Simulation summary

Te(tBu)2 adsorbed on α-cristobalite SiO2(101) with 4.9 single silanols per nm², coverage 0.61 per nm², intact
functional: RPBE-D3//r2SCAN+rVV10
remark: the same calculation in r2SCAN+rVV10 missed its lab check
energy of adsorption, negative when adsorption is favorable: -0.78 eV

Si dangling bond (three Si back-bonds) near the interface of SiO2 on Si0.75Ge0.25(001) coherently strained to Si, 0.8 Å into the Si0.75Ge0.25 from interface 2, total charge +1, reaction: Si-H + H on an anion → bare Si + H2
functional: HSE06
remark: one path at one site in one model; the H2 is bound to the site; the reactants have a lower arrangement; this method missed its lab check
energy of the initial structure minus the summed energies of a lone neutral dangling bond, a gas-phase H2 molecule and a hole at the Si0.75Ge0.25 VB maximum: 0.33 eV

Ti substitution for Si at the (112)[1-10] symmetric tilt GB in C11b-type MoSi2, substituted for the most compressed Si atom, one solute atom per 0.82 nm² of grain boundary
functional: r2SCAN
remark: not checked against measurements
impurity segregation energy with respect to a substitutional lattice site in bulk MoSi2 (negative if bound): -0.16 eV

outward diffusion of O at the Ni/Si-terminated NiSi(111) surface, axes b < a < c, 1.3 O atoms/nm², from its most stable site up to 2.15 Å deep to that on the surface
functional: r2SCAN+rVV10 + harmonic transition-state theory on rescaled rev-vdW-DF2 geometries and vibrations
remark: not checked against measurements; a host atom moved far off its site; metastable, as a structure with a displaced host atom lies over 1 eV lower; rough, as the saddle is mainly a motion of other atoms; the saddle leads to a state with a displaced host atom
log₁₀[k(200 °C)/s⁻¹]: 10.9
log₁₀[k(300 °C)/s⁻¹]: 11.3
log₁₀[k(400 °C)/s⁻¹]: 11.6

non-crystalline In-Ga oxide of metal composition In:Ga = 2:1, O atom (bonded to 3 In and 1 Ga; 3.51 Å from the defect) at an O vacancy holding one H (charge +1; as H on metal; the missing O was bonded to 2 In and 1 Ga; nearest metals In at 2.0 Å, In at 2.1 Å, Ga at 2.8 Å, In at 3.1 Å and Ga at 3.2 Å)
functional: r2SCAN
remark: such values missed their lab check; a learned potential made the glass; includes a lasting rearrangement of the glass
C_Q(¹⁷O): -3.05 MHz
asymmetry parameter η of the electric field gradient tensor: 0.45

C2H4 adsorbed on the Al/Rh-terminated RhAl(110) surface
functional: detailed balance with unit sticking on RPBE//rev-vdW-DF2
remark: the same calculation in rev-vdW-DF2 missed its lab check on binding energies
log10 k_des(200 °C) in s⁻¹: 12.0
log10 k_des(300 °C) in s⁻¹: 12.6
log10 k_des(400 °C) in s⁻¹: 13.1

B2 nickel monoaluminide, Li incorporated on the Al sublattice (Li_Al)
functional: PBEsol
remark: not checked against measurements
diagonal component of the isotropic elastic dipole tensor, P11 = P22 = P33 (positive for lattice expansion): -1.8 eV

amorphous HfO2 with 6.7 OH per nm², tetrakis(ethylmethylamido)hafnium adsorbed on a full inhibitor layer of butanethiol (bound by BuSH + OH* → C4H9S* + H2O; 3.3 per nm²), less one molecule per cell,, 1.19 nm² cell
functional: transition-state theory on ωB97M-V//r2SCAN+rVV10
remark: not checked against measurements; one patch of a glass that a learned potential made; with estimated vibrations
Ea(molecular desorption, 250 °C) in the Arrhenius rate law: 1.20 eV
base-10 logarithm of the rate constant for desorption of the intact molecule in s⁻¹ at 150 °C: 6.1
base-10 logarithm of the rate constant for desorption of the intact molecule in s⁻¹ at 250 °C: 8.9
base-10 logarithm of the rate constant for desorption of the intact molecule in s⁻¹ at 350 °C: 10.7

aqueous half-reaction [MoOF4(OH)]²⁻ + H⁺ + e⁻ ⇌ [MoF4(OH)2]²⁻
functional: PBE0-D3(BJ)/SMD//B3LYP-D4 with no outer waters
remark: the same calculation in ωB97M-V/SMD missed its lab check; the method's mean absolute error on like measurements is 0.38 V
standard reduction potential vs. SHE: -0.31 V

CH3CN adsorbed on the N/Ti-terminated TiN(100) surface
functional: rev-vdW-DF2
shortest N–Ti bond length between adsorbate and surface: 2.18 angstrom
adsorbate C–H bond length: 1.10 angstrom
length of the C–C bond in the adsorbed state: 1.45 angstrom
adsorbate C–N bond length: 1.16 angstrom

TiO2 in the rutile structure with La on 2 of the Ti sites and 1 O site left vacant in 8 formula units, lowest-energy configuration found, relaxed to zero stress, space group P1, parent rutile axes with a ≤ b
functional: r2SCAN+rVV10
remark: not checked against measurements; the rutile cell is probably only metastable; the rutile cell is partly reconstructed; undoped rutile TiO2 comes out much too soft; includes local shifts around the defects
polar displacement parallel to a averaged over titanium sites: 0.028 angstrom
mean polar displacement Δ_Ti along b: 0.021 angstrom
mean polar off-centring of titanium along the c axis: 0.056 angstrom
ionic polarization P_ion (nominal charges): 8.8 μC cm⁻²

the gas-phase dissociation RuO2I⁻ → RuOI⁻ + O
functional: ωB97M-V//ωB97X-D3(BJ)
remark: not checked against measurements; unsure, as CCSD(T) disagrees
dissociation energy D_0: 5.60 eV

gaseous MoCpMe, name: (cyclopentadienyl)(methyl)molybdenum
functional: ωB97M-V//ωB97X-D3(BJ)
Mo 4d AO contribution to the excess-electron MO (optimized anion): 57 %
Mo 5s AO contribution to the excess-electron MO (optimized anion): 28 %
H 1s AO contribution to the excess-electron MO (optimized anion): 7 %
C 2p AO contribution to the excess-electron MO (optimized anion): 6 %
RMS radius of the excess-electron orbital in the relaxed anion: 1.9 angstrom

clean Ru(0001) surface, surface Ru atom (bonded to 12 Ru; 2.0 Å below the surface's top heavy atom; one of 16 alike)
functional: PBEsol ΔSCF on r2SCAN+rVV10 geometries
binding energy Eb of the ruthenium 3d5/2 level with respect to the Fermi energy after calibration to one experimental line: 280.15 eV
Ru 3d5/2 binding energy shift relative to the substrate peak: 0.16 eV

bare Rh(111), O atom (in CO; bonded to C) of the adsorbed product of the step Ru(dmbd)(CO)3 → Ru(dmbd)(CO)2* + CO* (dmbd = 2,3-dimethylbutadiene), coverage 1.01 per nm²
functional: r2SCAN+rVV10
remark: the product may have lower forms
interatomic distance between bonded O and C atoms: 1.19 angstrom
vertical position with respect to the top non-H surface atom prior to adsorption: 2.6 angstrom

ferroelectric lithium niobate, Si in an interstitial position (Si_i)
functional: r2SCAN with HSE06 band edges
remark: a lower state may be missing; a further charge may be stable
lowest thermodynamically stable charge state: 1 e